Within ωB97M-V/SMD//B3LYP-D4 with 12 explicit outer waters, the reaction [SnCl(H₂O)₃]⁺ + Cl⁻ ⇌ [SnCl₂(H₂O)₂] + H₂O in aqueous solution (remark: this method missed its lab check; the method's mean absolute error on like measurements is 1.8 log units) is found to have a log10 of the stability constant at 25 °C of -1.7 and a Δ_rG° at 25 °C of 10.0 kJ mol⁻¹.
Within LC-ωPBE-D3(BJ)/SMD//B3LYP-D4 with no outer waters, the aqueous-phase conversion of [Y(H₂O)₈]³⁺ to [Y(C₄H₄O₆)(H₂O)₅]⁺ by uptake of C₄H₄O₆²⁻ and loss of 3 H₂O (ligand, in any protonation state: L-tartrate) (remark: the same calculation in ωB97M-V/SMD missed its lab check; the method's mean absolute error on like measurements is 8.8 log units) is found to have a log10 of the stability constant at 25 °C of 13.2.
the aqueous-phase ligand substitution [Zn(H₂O)₆]²⁺ + C₄H₅NO₄²⁻ → [Zn(C₄H₅NO₄)(H₂O)₃] + 3 H₂O (ligand, in any protonation state: iminodiacetate) was studied in DLPNO-CCSD(T)/CBS//B3LYP-D4 plus ωB97M-V/SMD solvation with no outer waters (remark: the same calculation in ωB97M-V/SMD missed its lab check; the method's mean absolute error on like measurements is 9.5 log units), where its log10 of the stability constant at 25 °C equals 21.8.
the aqueous equilibrium [Sr(H2O)9]²⁺ + NO3⁻ ⇌ [Sr(NO3)(H2O)8]⁺ + H2O (ligand, in any protonation state: nitrate) was studied in r2SCAN-D4/SMD//B3LYP-D4 with no outer waters (remark: the same calculation in ωB97M-V/SMD missed its lab check; the method's mean absolute error on like measurements is 8.8 log units), where its log10 of the stability constant at 25 °C equals 0.3.